DFT results

formula  system  method  remark  gas-phase electronic energy term in the Gibbs free energy barrier ΔG‡ at 25 °C [kJ/mol]  continuum solvation component of the Gibbs free energy barrier at 25 °C [kJ/mol]  ZPE contribution to ΔG‡ at 25 °C [kJ/mol]  thermal enthalpy contribution to ΔG‡ at 25 °C [kJ/mol]  entropic barrier −TΔS‡ at 25 °C [kJ/mol]
Si(SiH<sub>3</sub>)(SnH<sub>3</sub>)(OH)-H + HF (Si-H cleavage in water, SiGeSn cluster model)  associative pathway, 3 additional explicit waters, etchant concentration 1 mol/L  ωB97M-V/SMD//B3LYP-D4  this method missed its lab check  22.7  -2.6  -3.8  0.3  50.8
aqueous wet-etch step in which HF breaks the Ge-H bond of GeH(GeH<sub>3</sub>)<sub>2</sub>-H (a cluster model for germanium)  reactants plus 6 explicit H2O, etchant conc. 1 M, direct non-adduct route  ωB97M-V/SMD//B3LYP-D4  this method missed its lab check; ωB97M-V's barriers for Ge and SiGe are far above those from measured etch rates  99.7  -16.6  -1.0  1.5  53.3
Ga-O bond breaking by H<sub>2</sub>O<sub>2</sub>(aq), without O-O scission, in Ga<sub>2</sub>O<sub>3</sub> modeled as a Ga(OH)<sub>2</sub>(H<sub>2</sub>O)-OGa(OH)<sub>2</sub>(H<sub>2</sub>O) cluster  1 M etchant, 3 more waters treated explicitly, bond from the metal to the incoming group forms first  ωB97M-V/SMD//B3LYP-D4  this method missed its lab check; the metal has fewer neighbors than in many solids, so may react far more easily than its film; the metal may hold too few waters; ωB97M-V's barriers on metals are below measured ones; forms with a further bridge, which can be much lower, were left out  24.7  7.2  -0.4  -1.9  4.7
the aqueous cleavage of the Si-N bond of Si(OH)2-NH in the ring Si(OH)2NH(SiH2NH) (a cluster model of silicon nitride) by H3PO4  3 further explicit waters, etchant at 1 mol/L, associative path  ωB97M-V/SMD//B3LYP-D4  this method missed its lab check; rough, as its top isn't a saddle; ωB97M-V's Si-N barriers are far below those from measured etch rates  -88.0  30.1  12.4  -3.9  60.6
the aqueous cleavage of the Si-N bond of Si(NH2)3-NH2 (a cluster model of silicon nitride) by HF2⁻ with NH4⁺  3 further explicit waters, etchant at 1 mol/L, its parts already together, associative path  ωB97M-V/SMD//B3LYP-D4  this method missed its lab check; ωB97M-V's Si-N barriers are far below those from measured etch rates  5.2  -54.9  22.6  -3.4  56.7
Si–H bond cleavage by H2O in the Si(GeH<sub>3</sub>)(OH)<sub>2</sub>–H cluster model of SiGe in aqueous solution  microsolvated by 3 additional waters, in pure water, associative channel  ωB97M-V/SMD//B3LYP-D4  this method missed its lab check  38.4  17.3  -1.4  -3.6  49.9
aqueous cleavage of the Si-F bond of Si(OSiH3)3-F (a cluster model of fluorinated SiO2) by water (helped by NH4⁺)  associative pathway, 3 additional explicit waters, etchant concentration 1 mol/L  ωB97M-V/SMD//B3LYP-D4  this method missed its lab check  8.3  -2.1  11.1  -5.4  68.9
OH⁻-induced splitting of the Si–N bond of the water-solvated silicon nitride cluster Si(NHSiH<sub>3</sub>)<sub>2</sub>F-NHSiH<sub>3</sub>  associative pathway, 3 additional explicit waters, etchant concentration 1 mol/L  ωB97M-V/SMD//B3LYP-D4  this method missed its lab check; ωB97M-V's Si-N barriers are far below those from measured etch rates  -80.5  59.7  11.7  -3.3  62.5
the aqueous cleavage of the Si-O bond of Si(OH)2-O in the ring Si(OH)2O(SiH2O)2 (a cluster model of strained SiO2) by F⁻  3 further explicit waters, etchant at 1 mol/L, associative path  ωB97M-V/SMD//B3LYP-D4  this method missed its lab check  -115.9  81.6  16.3  -5.3  66.9
H<sub>3</sub>PO<sub>4</sub>-mediated Ga–O bond scission in the Ga<sub>2</sub>O<sub>3</sub> model cluster Ga(OH)F(H<sub>2</sub>O)-OGa(OH)<sub>2</sub>(H<sub>2</sub>O) in water  1 M etchant, 3 more waters treated explicitly, bond from the metal to the incoming group forms first  ωB97M-V/SMD//B3LYP-D4  this method missed its lab check; the metal has fewer neighbors than in many solids, so may react far more easily than its film; the metal may hold too few waters; ωB97M-V's barriers on metals are below measured ones; forms with a further bridge, which can be much lower, were left out  90.6  -34.7  -6.6  -2.0  3.4
the aqueous cleavage of the Ge-O bond of GeH3-OH by HCl  3 further explicit waters, etchant at 1 mol/L, its parts already together, associative path  ωB97M-V/SMD//B3LYP-D4  this method missed its lab check  -10.9  -3.5  -1.6  2.1  40.3
oxidation by the HO<sub>2</sub>⁻ anion in water of the Ge-Si bond in a Ge(OSiH<sub>3</sub>)<sub>3</sub>-SiH<sub>3</sub> cluster representing SiGe with a native oxide layer  1 M etchant, +3 explicit H2O, multi-step oxidation  ωB97M-V/SMD//B3LYP-D4  this method missed its lab check; another path, with a much lower barrier, may be taken instead; ωB97M-V's barriers for Ge and SiGe are far above those from measured etch rates  70.4  -13.3  -5.8  0.2  0.2
the aqueous oxidation of the Si-Ge bond of SiH(GeH3)(OH)-GeH3 (a cluster model of SiGe) by HO2⁻  3 further explicit waters, etchant at 1 mol/L, multistep oxidation  ωB97M-V/SMD//B3LYP-D4  this method missed its lab check; ωB97M-V's barriers for Ge and SiGe are far above those from measured etch rates  15.9  6.1  2.9  -4.0  11.8
acid-assisted (H<sub>3</sub>O⁺) Si–N bond breaking by H2O at Si(OH)<sub>2</sub>-NH in the Si3N4 model ring Si(OH)<sub>2</sub>NH(SiH<sub>2</sub>NH)<sub>3</sub> in aqueous medium  associative pathway, 3 additional explicit waters, etchant concentration 1 mol/L  ωB97M-V/SMD//B3LYP-D4  this method missed its lab check; ωB97M-V's Si-N barriers are far below those from measured etch rates  -110.6  66.8  21.9  -6.5  69.6
aqueous oxidation of the Si-As bond of SiH2(OH)-AsH2 (a cluster model of arsenic-doped silicon) by peracetic acid  1 M etchant, +3 explicit H2O, multi-step oxidation  ωB97M-V/SMD//B3LYP-D4  this method missed its lab check; B3LYP-D4 and ωB97M-V disagree, so the saddle may be misplaced  36.8  7.0  1.6  1.4  46.7
the aqueous cleavage of the Si-O bond of Si(CH3)(OH)2-OSiH3 (a cluster model of a low-k organosilicate) by water (helped by H2PO4⁻)  3 further explicit waters, etchant at 1 mol/L, associative path  ωB97M-V/SMD//B3LYP-D4  this method missed its lab check  -49.0  66.8  8.0  -1.6  57.5
water-induced rupture of the Si–Si bond in the model SiGeSn cluster Si(SiH<sub>3</sub>)(SnH<sub>3</sub>)(OH)-SiH<sub>3</sub> in aqueous medium  direct mechanism in pure water, no adduct, 3 extra explicit H2O  ωB97M-V/SMD//B3LYP-D4  this method missed its lab check  155.9  -87.7  1.0  -2.4  49.1
the aqueous cleavage of the Si-H bond of Si(SiH3)F2-H (a cluster model of silicon) by F⁻  3 further explicit waters, etchant at 1 mol/L, associative path  ωB97M-V/SMD//B3LYP-D4  this method missed its lab check  134.6  -45.4  -1.2  -4.4  9.1
aqueous cleavage of the In-O bond of [In(OH)3-OSi(OH)3]⁻ (a cluster model of a silicate of In) by H2O2 (keeping its O-O bond)  1 M etchant, 3 more waters treated explicitly, bond from the metal to the incoming group forms first  ωB97M-V/SMD//B3LYP-D4  this method missed its lab check; the metal has fewer neighbors than in many solids, so may react far more easily than its film; the metal may hold too few waters; ωB97M-V's barriers on metals are below measured ones; forms with a further bridge, which can be much lower, were left out  72.9  -16.2  -19.4  -0.9  2.1
hydrolytic Si–N scission by the acid H<sub>3</sub>O⁺(aq) in a Si(NHSiH<sub>3</sub>)<sub>3</sub>-NH<sub>2</sub> cluster representing silicon nitride  associative pathway, 3 additional explicit waters, etchant concentration 1 mol/L  ωB97M-V/SMD//B3LYP-D4  this method missed its lab check; ωB97M-V's Si-N barriers are far below those from measured etch rates  16.9  14.0  -3.5  -3.3  6.6
reaction of the F⁻ anion with Si(GeH<sub>3</sub>)F<sub>2</sub>–GeH<sub>3</sub> (model compound for SiGe) that cleaves the Si–Ge linkage in water  associative pathway, 3 additional explicit waters, etchant concentration 1 mol/L  ωB97M-V/SMD//B3LYP-D4  this method missed its lab check; ωB97M-V's barriers for Ge and SiGe are far above those from measured etch rates  50.8  -4.6  -5.4  -0.2  -0.4
HCl-mediated In–O bond scission in the In<sub>2</sub>O<sub>3</sub> model cluster In(OH)<sub>2</sub>(H<sub>2</sub>O)-OIn(OH)<sub>2</sub>(H<sub>2</sub>O) in water  reactants plus 3 explicit H2O, preformed etchant complex conc. 1 M, incoming group attaches to the metal first  ωB97M-V/SMD//B3LYP-D4  this method missed its lab check; the metal has fewer neighbors than in many solids, so may react far more easily than its film; the metal may hold too few waters; ωB97M-V's barriers on metals are below measured ones; forms with a further bridge, which can be much lower, were left out  48.1  -2.8  -8.4  -1.0  0.5
Si–C bond cleavage in the SiC or SiCO cluster model Si(OH)<sub>3</sub>-CH<sub>2</sub>SiH<sub>3</sub> by HF<sub>2</sub>⁻ in aqueous solution  associative pathway, 6 additional explicit waters, etchant concentration 1 mol/L  ωB97M-V/SMD//B3LYP-D4  this method missed its lab check  48.6  50.5  -0.4  0.8  51.5
aqueous reaction of HF with B(OH)F-OSi(OH)<sub>3</sub> (a model cluster for borosilicate glass) that breaks the B–O bond  associative pathway, 3 additional explicit waters, etchant concentration 1 mol/L  ωB97M-V/SMD//B3LYP-D4  this method missed its lab check  32.0  14.0  -2.3  -0.2  1.5
aqueous cleavage of the Si-O bond of Si(OH)2-O in the ring Si(OH)2O(SiH2O) (a cluster model of strained SiO2) by water  microsolvated by 3 additional waters, in pure water, associative channel  ωB97M-V/SMD//B3LYP-D4  this method missed its lab check  -14.2  -15.6  12.3  -5.2  54.0
the aqueous cleavage of the Ge-Si bond of Ge(SiH3)(OH)2-SiH3 (a cluster model of SiGe) by HF with HCl  3 further explicit waters, etchant at 1 mol/L, its parts already together, associative path  ωB97M-V/SMD//B3LYP-D4  this method missed its lab check; ωB97M-V's barriers for Ge and SiGe are far above those from measured etch rates  145.3  22.5  -13.3  0.0  0.8
Si-Si scission by NH<sub>2</sub>O⁻(aq) (Si model cluster: Si(SiH<sub>3</sub>)<sub>2</sub>(OH)-SiH<sub>3</sub>)  associative pathway, 3 additional explicit waters, etchant concentration 1 mol/L  ωB97M-V/SMD//B3LYP-D4  this method missed its lab check  31.5  10.9  -7.0  0.2  0.6
reaction in which aqueous F⁻ cleaves the Si-Cl bond of SiCl<sub>2</sub>(OH)-Cl  associative pathway, 3 additional explicit waters, etchant concentration 1 mol/L  ωB97M-V/SMD//B3LYP-D4  this method missed its lab check  -115.6  79.5  12.3  -2.9  60.9
the aqueous cleavage of the Zr-O bond of Zr(OH)3-OZr(OH)3 (a cluster model of ZrO2) by Cl⁻  3 further explicit waters, etchant at 1 mol/L, a path on which the metal first binds the new group  ωB97M-V/SMD//B3LYP-D4  this method missed its lab check; the metal has fewer neighbors than in many solids, so may react far more easily than its film; the metal may hold too few waters; ωB97M-V's barriers on metals are below measured ones; forms with a further bridge, which can be much lower, were left out  35.8  12.4  2.9  -3.4  6.3
the aqueous cleavage of the Si-O bond of Si(OH)3-OH by HF2⁻  1 further explicit water, etchant at 1 mol/L, associative path  ωB97M-V/SMD//B3LYP-D4  this method missed its lab check; with so few waters the separated reactants lie too high, so the etchant seems too reactive  -104.1  84.5  9.9  0.9  44.6
attack of NH<sub>3</sub>(aq) that breaks the Si–N bond of Si(NHSiH<sub>3</sub>)<sub>2</sub>F-NHSiH<sub>3</sub> (a cluster representing silicon nitride)  associative pathway, 3 additional explicit waters, etchant concentration 1 mol/L  ωB97M-V/SMD//B3LYP-D4  this method missed its lab check; ωB97M-V's Si-N barriers are far below those from measured etch rates  -11.6  9.5  15.6  -4.2  65.3
the aqueous cleavage of the Si-O bond of Si(CH3)(OH)2-OSiH3 (a cluster model of a low-k organosilicate) by water (helped by F⁻)  3 further explicit waters, etchant at 1 mol/L, associative path  ωB97M-V/SMD//B3LYP-D4  this method missed its lab check; a lower path may exist  -20.9  58.4  7.3  -3.9  60.8